First-principles data

With DFT-r2SCAN, we obtain for YGe3 [Cmcm] a theoretical band gap of 0.0 eV.

With DFT-HSE06, we obtain for Lu₁₇Al₆TcO₃₆ [P1] a theoretical band gap of 2.4 eV.